- lead ruthenium tantalum oxide (Pb2RuTaO6) (P4/mmm, tetragonal): DFT-LDA (remark: doubtful) volume per atom 12 Å^3/atom
- lithium cobalt silicide (LiCo2Si) (Fm-3m, cubic): PBEsol+DMFT maximum dynamically screened moment of a d shell in the paramagnetic state 0.104 Bohr magnetons, largest equal-time local magnetic moment of any d shell 1.332 Bohr magnetons, mass enhancement m*/m 1.375
- ZrSi3C4 (Amm2, orthorhombic): r2SCAN meta-GGA mass density 3.918 g/cc, average nearest-neighbour interatomic distance 1.922 Å, unit-cell parameter a 3.197 Å, unit cell dimension b 6.506 Å, c lattice constant 9.109 Å, mean Zr-site bond distance (CN = 4) 2.111 Å
- Mg2Zn6SeSTe6 (Cm): HSE06 hybrid DFT mean Mg-site bond distance (CN = 4) 2.630 Å
- intermetallic Pu2Au2In (P4/mbm, tetragonal): PET-OMat-S (machine-learned potential) (remark: not the ground state) bulk modulus K 68 GPa
- LiAg2PCl6 (R3, rhombohedral): DFT-LDA calculated band gap Eg 2.8 eV
- intermetallic Ag7Pb (Fm-3m, cubic): r2SCAN meta-GGA unit-cell parameter a 8.410 Å, mass density 10.74 g/cc, average nearest-neighbour interatomic distance 2.973 Å
- Co2InAg3Cu4 (Amm2): HSE06 hybrid DFT density of electronic states g(E) within roughly 0.2 eV on either side of the Fermi level 0.295 states/eV per atom, spin polarization ratio near the Fermi energy -9.14 %, maximum local spin moment 1.949 Bohr magnetons
- Cu2Ag (P63/mmc): vdW-DF2 density of electronic states g(E) within roughly 0.2 eV on either side of the Fermi level 0.268 states/eV per atom
- intermetallic Hf2ReCo3 (P63/mmc, hexagonal): PET-OMat-S (machine-learned potential) ΔHf -0.4 eV atom⁻¹
- intermetallic Pt2Co3Ni2Al7 (P2/m, monoclinic), [010], [100] shear strain component = +1.5%: vdW-DF2 magnetization M 0.2 μB per atom
- zirconium titanium carbide (ZrTi5C4) (P3m1, trigonal): DFT-LDA ΔHf -0.7 eV atom⁻¹